Computed values

Within DFT (r2SCAN), the aluminum-silver pair (AlZn–AgZn) in zinc-blende ZnS in F-43m (charge state 0) (remark: such values missed their lab check, which had only other elements) is found to have an initial-state Zn 2p BE shift vs. the perfect crystal (avg. of 2 atoms, 5.0 Å from defect center) of 0.18 eV, an initial-state Zn 2p BE shift vs. the perfect crystal (avg. of 2 atoms, 5.1 Å from defect center) of -0.20 eV and a Zn 2p binding energy shift relative to defect-free bulk in the initial-state approximation (single atom 5.7 Å from the defect centre) of -0.22 eV.